First-principles data

We ran DFT (PBEsol) on tetragonal Ag2CuSbTe4 in I-42m (+1% axial strain in the [100] direction) (remark: without LO-TO splitting) and found that its highest phonon wavenumber at q = 0 (without LO–TO splitting) is 178 cm-1. When Tl3AsSe3 in R3m (at 1.5 GPa) is calculated with HSE03 (remark: without LO-TO splitting), the highest phonon wavenumber at q = 0 (without LO–TO splitting) is 249 cm-1. We ran HSE06 hybrid DFT on tetragonal Ta-Rh-Co-Zn compound TaRhCoZn in I-4m2 (external pressure of 20 GPa) (remark: without LO-TO splitting) and found that its highest phonon wavenumber at q = 0 (without LO–TO splitting) is 272 cm-1. We ran PET-OMAD-S (machine-learned potential) on trigonal Ta2CuCS2 in P3m1 (remark: without LO-TO splitting) and found that its highest phonon wavenumber at q = 0 (without LO–TO splitting) is 631 cm-1. We ran DFT (PBEsol) on orthorhombic Nb-Cu compound Nb5Cu in Cmmm (remark: without LO-TO splitting) and found that its highest phonon wavenumber at q = 0 (without LO–TO splitting) is 242 cm-1. When hexagonal Hf-Pt-Ga compound HfPt2Ga in P63/mmc is calculated with r2SCAN meta-GGA (remark: without LO-TO splitting), the highest phonon wavenumber at q = 0 (without LO–TO splitting) is 223 cm-1. When trigonal Ge2S2SeTe in P3m1 is calculated with optB88-vdW (remark: without LO-TO splitting), the highest phonon wavenumber at q = 0 (without LO–TO splitting) is 341 cm-1. We ran PET-OMat-S (machine-learned potential) on CuPd2Sn in Fm-3m (remark: without LO-TO splitting) and found that its highest phonon wavenumber at q = 0 (without LO–TO splitting) is 171 cm-1. We ran HSE06 hybrid DFT on 4H-Ge (-0.8% axial strain in the [11-20] direction) (remark: without LO-TO splitting) and found that its highest phonon wavenumber at q = 0 (without LO–TO splitting) is 305 cm-1. Experimentally, unstrained Ge (diamond type, Fd-3m) has a highest zone-centre phonon of 301 cm⁻¹ (Raman scattering). When tetragonal Cs3Ag2Cl2Br3 in I4/mmm (+1% axial strain in the [110] direction) is calculated with DFT (PBEsol) (remark: without LO-TO splitting), the highest phonon wavenumber at q = 0 (without LO–TO splitting) is 196 cm-1. We ran DFT (PBEsol) on tetragonal Ba-Ca-La compound BaCa2La in P4/mmm (remark: without LO-TO splitting) and found that its highest phonon wavenumber at q = 0 (without LO–TO splitting) is 147 cm-1. When trigonal Al2NP in P3m1 is calculated with vdW-DF2 (remark: without LO-TO splitting), the highest phonon wavenumber at q = 0 (without LO–TO splitting) is 703 cm-1. When monoclinic barium calcium zinc germanide BaCa3Zn4Ge4 in C2/m (-0.8% axial strain in the [001] direction) is calculated with r2SCAN meta-GGA (remark: without LO-TO splitting), the highest phonon wavenumber at q = 0 (without LO–TO splitting) is 240 cm-1. When rhombohedral rubidium lanthanum indium chloride RbLaIn2Cl6 in R3 ((10-10) biaxial strain, ε = +0.8%) is calculated with r2SCAN meta-GGA (remark: without LO-TO splitting), the highest phonon wavenumber at q = 0 (without LO–TO splitting) is 243 cm-1. We ran r2SCAN meta-GGA on tetragonal Ti-Ag-Ga compound Ti3AgGa2 in P4/mmm (remark: without LO-TO splitting) and found that its highest phonon wavenumber at q = 0 (without LO–TO splitting) is 268 cm-1. We ran PET-OMat-S (machine-learned potential) on monoclinic In5GaAs2Bi4 in C2 (remark: without LO-TO splitting) and found that its highest phonon wavenumber at q = 0 (without LO–TO splitting) is 191 cm-1.